compound & space group & functional & magnetic moment per atom [μB per atom] \\
\hline
YSnF$_{7}$ & Imm2 & r²SCAN & 0.00 \\
Sr3AsN & Pnma & r2SCAN+rVV10 & 0.00 \\
ZrGaSn & I4/mmm & r²SCAN & 0.00 \\
ZrPtGa & P-62m & r²SCAN & 0.00 \\